{"formula": "an O vacancy near the interface of amorphous SiO2 on amorphous InGaZnO4 (model 2)", "case": "5.4 Å into the amorphous SiO2 from interface 1, total charge 0, reaction: Si-Si + a free H atom → Si• + H-Si, or a bridge of H", "xc": "DFT-r2SCAN", "remark": "one path at one site in one model; not checked against measurements", "energy of the final state relative to the neutral site alone and a free H atom [eV]": -1.07}
{"formula": "O vacancy close to the Si(001)/Si₄O₅N₂ interface", "case": "4.7 Å into the amorphous Si4O5N2 from interface 1, total charge 0, reaction: among the atoms of Si-Si + a free H atom, a step that forms Si-H", "xc": "DFT-HSE06", "remark": "one path at one site in one model; not checked against measurements", "energy of the final state relative to the neutral site alone and a free H atom [eV]": -3.06}